Simulation summary

Formula; Symmetry; System; measured; Theory; Result
Au4In7Bi; Amm2; +2.4% biaxial strain in the (100) plane; -; DFT (PBE); "lattice constant a 4.624 Å; lattice constant b 9.811 Å; lattice constant c 13.74 Å; density 9.596 g/cm³; mean distance to the nearest neighbour 2.896 Å; shortest distance from In to its first shell of neighbours 2.864 Å"
Cu3GaN; Pm-3m; -; -; PET-OMAD-S (machine-learned potential); "longitudinal speed of sound in a polycrystal 4.659 km/s; transverse speed of sound in a polycrystal 1.885 km/s; elastic Debye temperature 277.4 K"
MgCdCl4; -; 2D sheet, +2% uniaxial strain in its plane, at right angles to a shortest lattice vector; -; HSE06@PBE; electron affinity 3.15 eV
Zr3Nb2N5; R-3m; -; -; rev-vdW-DF2; density of states within about 0.2 eV of the Fermi level 0.377 states/eV per atom
MnFe; Pm-3m; +3% uniaxial strain along [111], other dimensions held; -; DFT-LDA; "density of states within about 0.2 eV of the Fermi level 1.208 states/eV per atom; mean Fermi velocity 2.958 10⁵ m/s; spin polarisation near the Fermi level 49.37 %; largest spin moment on one atom 1.672 μB"
GeSSe; -; sheet, +1.6% biaxial strain in its plane; -; PET-OMat-S (machine-learned potential); "energy relative to the unstrained cell 5.061 meV/atom; mean in-plane stress, positive in tension 1.371 N/m"
PdCoB2; Pmn2_1; -; -; DFT (PBEsol); density of states within about 0.2 eV of the Fermi level 0.457 states/eV per atom
CdZn4Te5; I-4m2; -; -; DFT (PBE); calculated smallest direct gap 0.954 eV
TiSn3S7Se; P3m1; -3% uniaxial strain along [11-20]; -; DFT-LDA; calculated band gap 0.00 eV
NaAsNCl; R3m; -; -; DFT (r2SCAN); mean electron mass 0.53 m_e
Cd2TeSe; P-4m2; -1.5% biaxial strain in the (001) plane; -; bond-order (force field); lowest optical phonon at the zone centre (negative if imaginary) 78.68 cm⁻¹
CsK3Cl4; R-3m; -; -; SevenNet-l3i5+D3(BJ) (machine-learned potential); volume 33.3 Å³/atom
4H diamond (C); P6_3/mmc; -; C (diamond, Fd-3m): shear modulus = 535 GPa (Voigt-Reuss-Hill average), Young's modulus = 1100 GPa (bulk); SCC-DFTB (tight binding); "shear modulus (Hill average) 567.9 GPa; Young's modulus (Hill average) 1256 GPa; elastic constant C11 1329 GPa; elastic constant C12 176.9 GPa; elastic constant C13 83.27 GPa"
ScGaSb2; R-3m; -; -; optB88-vdW; "density of states within about 0.2 eV of the Fermi level 0.659 states/eV per atom; mean Fermi velocity 5.602 10⁵ m/s"
Pb4HfO6; R-3c; -; -; SevenNet-0 (machine-learned potential); volume 16.7 Å³/atom
Ge2SnSiO8; Pmmm; -; -; DFT (r2SCAN); hole mass (harmonic mean over directions) 1.490 m_e